B1 InN, neutral oxygen interstitial, nitrogen-rich, 32 atoms/cell
functional: r2SCAN+D4
energy of formation: 0.5 eV

ordered SnS₁.₅Te₀.₅ (Ima2, no. 46), neutral sulfur vacancy (site 2 of 2), 24 atoms per supercell, pure elements as reference
functional: PBEsol
energy of formation: 1.3 eV

In3Al2P4As (Cm), neutral P interstitial, 30-atom cell, from the pure elements
functional: LAK
remark: doubtful: it includes the strain energy of another functional's geometry
energy of formation: 4.3 eV

NaCl-type CaSe, neutral lithium interstitial, selenium-rich, 32 atoms/cell
functional: LAK
remark: doubtful: it includes the strain energy of another functional's geometry
energy of formation: 1.6 eV

Ruddlesden–Popper Sr3Ti2O7 (I4/mmm), neutral O vacancy (site 3 of 3), 24-atom cell, from the pure elements
functional: SevenNet-l3i5 (machine-learned potential)
energy of formation: 5.9 eV

MgO₂Pb (P4/nmm, no. 129), neutral magnesium-on-lead antisite, 32 atoms per supercell, pure elements as reference
functional: revPBE
remark: doubtful: it includes the strain energy of another functional's geometry
energy of formation: -2.2 eV

CHfN₂Nb₂ (P3̄m1, no. 164), neutral niobium vacancy, 24 atoms per supercell, pure elements as reference
functional: PBEsol
energy of formation: 2.6 eV

MoSSe (P6̄m2, no. 187), neutral sulfur vacancy, 24 atoms per supercell, pure elements as reference
functional: PBE+D3(BJ)
energy of formation: 3.5 eV

Hf₂O₈TiV (Pm, no. 6), neutral vanadium-on-hafnium antisite (site 2 of 2), 24 atoms per supercell, pure elements as reference
functional: PBE
remark: doubtful
energy of formation: 3.6 eV

Bi₂O₆PbTi (R3, no. 146), neutral lithium interstitial, 30 atoms per supercell, pure elements as reference
functional: PET-OMat-S (machine-learned potential)
energy of formation: -1.1 eV

ordered Hf₀.₅Ti₀.₅C (R3̄m, no. 166), neutral hafnium vacancy, 28 atoms per supercell, pure elements as reference
functional: PET-OMat-S (machine-learned potential)
energy of formation: 8.6 eV

AlCdInO₄ (R3m, no. 160), neutral indium-on-aluminum antisite, 28 atoms per supercell, pure elements as reference
functional: PBEsol
energy of formation: 3.7 eV